NiO2 (I41/amd, #141) by HISS (remark: doubtful: it includes the strain energy of another functional's geometry) -> energy relative to the P-3m1 structure 271.4 meV/atom